First-principles data

formula; symmetry; case; theory; result
AgCu₅ intermetallic; P4/mmm, no. 123; P = 10 GPa; HISS; lowest Γ-point phonon frequency excluding acoustic modes (imaginary reported as negative) 84.90 cm^-1
Mg₅O₂Te₃; I4̄m2, no. 119; -; r2SCAN+D4; "lowest Γ-point phonon frequency excluding acoustic modes (imaginary reported as negative) 20.06 cm^-1; mean clamped-ion dielectric constant 4.927; long-wavelength index of refraction (isotropic average) 2.220; extraordinary minus ordinary refractive index 0.066"
Ta2CrRu; P4/mmm; -; r2SCAN meta-GGA; lowest Γ-point phonon frequency excluding acoustic modes (imaginary reported as negative) 100.8 cm^-1
BaPd₂Au₄ intermetallic; I4/mmm, no. 139; -; DFT (PBEsol); "lowest Γ-point phonon frequency excluding acoustic modes (imaginary reported as negative) 47.91 cm^-1; phonon contribution to the basal-plane electrical resistivity at 300 K 13.37 μΩ·cm; phonon resistivity ρ_ph parallel to c at T = 300 K 31.13 μΩ·cm; dimensionless electron–phonon coupling λ_el-ph 0.167; 300 K electron mean free path 17.36 nm"